Calculated properties

Formula; Symmetry; System; Theory; Remark; Result
wurtzite GaN; P63mc; Cd on Ga's site next to Si on Ga's site, in its lowest form at each charge; HSE; not checked against measurements; "change in formation energy at a hydrostatic volume change of -1.5% (charge 0) 50 meV; change in formation energy at a hydrostatic volume change of +1.5% (charge 0) -50 meV; change in formation energy at -2% biaxial strain in the (001) plane (charge 0) 114 meV; change in formation energy at +2% biaxial strain in the (001) plane (charge 0) -131 meV; change in formation energy at -1% strain under uniaxial stress along [100] in the most favourable orientation (charge 0) 11 meV; change in formation energy at +1% strain under uniaxial stress along [100] in the most favourable orientation (charge 0) -37 meV"
monoclinic HfO2; P21/c; Mg on Hf's site next to S on O's site, in its lowest form at each charge; HSE; not checked against measurements; "change in formation energy at a hydrostatic volume change of -1.5% (charge -2, Fermi level at the valence band top) 142 meV; change in formation energy at a hydrostatic volume change of +1.5% (charge -2, Fermi level at the valence band top) -139 meV; change in formation energy at -2% biaxial strain in the (001) plane (charge -2, Fermi level at the valence band top) 603 meV; change in formation energy at +2% biaxial strain in the (001) plane (charge -2, Fermi level at the valence band top) -520 meV; change in formation energy at -1% strain under uniaxial stress along [100] (charge -2, Fermi level at the valence band top) 94 meV; change in formation energy at +1% strain under uniaxial stress along [100] (charge -2, Fermi level at the valence band top) -99 meV"
HfZrO4 (hafnium zirconate); Pc; substitutional yttrium impurity at the hafnium site complexed with a substitutional carbon impurity at the oxygen site, ordered alloy, lowest-energy configuration for each charge state; HSE; not checked against measurements; "change in formation energy at a hydrostatic volume change of -1.5% (charge -1, Fermi level at the valence band top) 219 meV; change in formation energy at a hydrostatic volume change of +1.5% (charge -1, Fermi level at the valence band top) -205 meV; change in formation energy at -2% biaxial strain in the (001) plane (charge -1, Fermi level at the valence band top) 165 meV; change in formation energy at -1% strain under uniaxial stress along [100] (charge -1, Fermi level at the valence band top) 53 meV; change in formation energy at +1% strain under uniaxial stress along [100] (charge -1, Fermi level at the valence band top) -49 meV"
zinc-blende GaP; F-43m; Ta on Ga's site, in its lowest form at each charge; HSE; not checked against measurements; "change in formation energy at a hydrostatic volume change of -1.5% (charge 0) 59 meV; change in formation energy at a hydrostatic volume change of +1.5% (charge 0) -56 meV; change in formation energy at -2% biaxial strain in the (001) plane in the most favourable orientation (charge 0) 79 meV; change in formation energy at +2% biaxial strain in the (001) plane in the most favourable orientation (charge 0) -95 meV; change in formation energy at -1% strain under uniaxial stress along [110] in the most favourable orientation (charge 0) 20 meV; change in formation energy at +1% strain under uniaxial stress along [110] in the most favourable orientation (charge 0) -23 meV"